crystal; symmetry; functional; cell volume per atom [Å³ per atom]
MoReS2Se2; Pm; PBE+D3(BJ); 18.5